First-principles data

When the (001) surface of WAl3 in C2/m is calculated with r²SCAN, the specific surface energy is 1.28 J m⁻². We ran r²SCAN+rVV10 on the (001) surface of CdGeAs2N4 in P2_1 and found that its specific surface energy is 0.15 J m⁻². We ran r²SCAN on Cu4Zn in Immm (spin-paired calculation) and found that its ΔEf is -0.05 eV atom⁻¹. When CsNi2As2 in I4/mmm is calculated with r²SCAN+rVV10, the volume is 22.3 Å3/atom. We ran r²SCAN+U on perovskite CdVO3 and found that its net magnetic moment μ is 0.00 μB/atom. We ran r²SCAN+rVV10 on VO(AsO4) in P2_1/c and found that its calculated density is 3.76 g/cc, its formation energy ΔEcp relative to the most competing phases is 28 meV atom⁻¹ and its cohesive energy is 5.05 eV atom⁻¹. We ran r²SCAN on SmZr2N3 in C2/m (remark: 4f moments left out) and found that its net magnetic moment μ is 0.00 μB/atom. When Fe3Co4Ge in P4/mmm is calculated with r²SCAN, the largest local moment is 3.15 μB, the magnetisation μ0M is 1.99 T, the magnitude of the spin polarization at the Fermi level is 28 % and the energy advantage of parallel spin alignment over the best alternative arrangement is 191 meV per magnetic atom. When Zn2ScTi2TaO10 in Pmmn is calculated with r²SCAN, the calculated density is 5.26 g/cc and the cohesive energy is 6.22 eV atom⁻¹. When Rb2WS4 in C2/m is calculated with r²SCAN+rVV10, the calculated band gap is 2.14 eV. When CsRh4Pd4Zn2As4 in P4/mmm is calculated with r²SCAN+rVV10, the compression modulus is 91 GPa. When the (01-18) surface of SrScZr2N4 in R-3m is calculated with r²SCAN, the workfunction is 1.79 eV. When BeGaAlSiN4 in Pc is calculated with r²SCAN, the net magnetic moment μ is 0.00 μB/atom. We ran r²SCAN on the (231) surface of LiPd4 in I4/m and found that its workfunction is 4.41 eV. When Y2Ni2I in P6_3/mmc is calculated with r²SCAN, the ΔEf is -0.72 eV atom⁻¹. When ScTi3Sn7SbO16 in C2/m is calculated with r²SCAN, the calculated band gap is 1.17 eV.